{"compound": "La2O2(O2)", "space_group": "P-1", "method": "r²SCAN+rVV10", "total magnetic moment per atom [μ_B/atom]": 0.00}
{"compound": "Pt8Zn3Si5", "space_group": "Pm", "method": "r2SCAN", "total magnetic moment per atom [μ_B/atom]": 0.00}
{"compound": "ZnBeSiTe₄", "space_group": "I-4, no. 82", "method": "HSE06", "total magnetic moment per atom [μ_B/atom]": 0.00}
{"compound": "TiNb₂Sb", "space_group": "P4₂/mmc, no. 131", "method": "r²SCAN+rVV10", "total magnetic moment per atom [μ_B/atom]": 0.00}